Calculated properties

magnesium silicon nitride (MgSiN2) (R3m, No. 160) | r2SCAN | volume 10.8 Å³/atom